DFT results

CdGeSe₂ (I4/mcm) by DFT-LDA (remark: doubtful: it relaxed to a cell whose proportions differ from the given one's by over 8%) -> stiffness matrix element C11 -32.32 GPa, stiffness matrix element C12 95.17 GPa, stiffness matrix element C13 40.80 GPa, stiffness matrix element C33 99.66 GPa, stiffness matrix element C44 3.75 GPa
lanthanum aluminum oxide (LaAlO₃) (P3m1) by MACE-MPA-0 (machine-learned potential) (remark: doubtful: the cell is unstable against strain in DFT) -> stiffness matrix element C11 146.2 GPa, stiffness matrix element C12 106.6 GPa, stiffness matrix element C13 28.78 GPa, stiffness matrix element C33 24.29 GPa, stiffness matrix element C44 31.82 GPa
cubic TiH₂ by SevenNet-l3i5 (machine-learned potential) (remark: doubtful: the cell is unstable against strain in DFT) -> stiffness matrix element C11 158.3 GPa, stiffness matrix element C12 162.6 GPa, stiffness matrix element C44 27.65 GPa
silver lithium selenide (AgLiSe) (P4/mmm) by PET-OMAD-S (machine-learned potential) -> stiffness matrix element C11 39.76 GPa, stiffness matrix element C12 16.36 GPa, stiffness matrix element C13 11.21 GPa, stiffness matrix element C33 207.2 GPa, stiffness matrix element C44 0.21 GPa
LuY₂O₄Cl (P4/mmm) by SevenNet-0 (machine-learned potential) -> stiffness matrix element C11 165.7 GPa, stiffness matrix element C12 63.69 GPa, stiffness matrix element C13 17.79 GPa, stiffness matrix element C33 101.0 GPa, stiffness matrix element C44 -21.37 GPa
PbSiAsSb (R3m) by DFT-LDA -> stiffness matrix element C11 64.96 GPa, stiffness matrix element C12 20.46 GPa, stiffness matrix element C13 9.25 GPa, stiffness matrix element C33 32.25 GPa, stiffness matrix element C44 -6.37 GPa
calcium tin oxide (CaSnO₂) (R3m) by MACE-MPA-0 (machine-learned potential) -> stiffness matrix element C11 92.54 GPa, stiffness matrix element C12 81.05 GPa, stiffness matrix element C13 39.31 GPa, stiffness matrix element C33 105.7 GPa, stiffness matrix element C44 39.36 GPa
copper chloride (CuCl) (Fm3̄m) by SevenNet-0 (machine-learned potential) -> stiffness matrix element C11 51.91 GPa, stiffness matrix element C12 63.86 GPa, stiffness matrix element C44 20.86 GPa